Sc2SiSe (I41/amd), temperature: 600; Boltzmann equation in r²SCAN; mean width of the phonons, as a share of their frequency, at 600 K by the Boltzmann equation in r2SCAN 1.44 %
GaSiO₃ (P1), temperature: 600; Boltzmann equation in r²SCAN; mean width of the phonons, as a share of their frequency, at 600 K by the Boltzmann equation in r2SCAN 12.65 %